{"formula": "Ta(NH3)Br4 adsorbed on N-terminated ε-TaN(10-11)", "xc": "rev-vdW-DF2", "remark": "this method missed its lab check; some starts fell apart, so it may be short-lived", "formation energy taking Ta(s), HBr(g), NH3(g) and H2(g) as the reference states [eV]": -8.47}
{"formula": "cubic ZrN", "sg": "No. 225", "case": "neutral zirconium monovacancy, chemical potentials bounded by the elemental phases or spontaneous vacancy formation, competing compounds not considered", "xc": "r2SCAN", "remark": "not checked against measurements", "formation energy under Zr-rich conditions [eV]": 2.22, "formation energy under N-rich conditions [eV]": 0.00}
{"formula": "oxygen vacancy near the a-HfO2/a-In3GaZn2O8 interface", "case": "at a depth of 2.1 Å in amorphous HfO2 from interface 2, 4-fold coordinated by Hf, EF = E_VBM of a-In3GaZn2O8, relative to molecular O2", "xc": "HSE06", "remark": "one site in one model; a lower structure may be missing; not checked against measurements", "ΔHf (q = +2) [eV]": -1.85}
{"formula": "CH3CH2CH2C on the Ni/Si-terminated (111) surface of NiSi", "xc": "rev-vdW-DF2", "remark": "this method missed its lab check", "formation energy referenced to gas-phase CH4 and H2 [eV]": 2.65}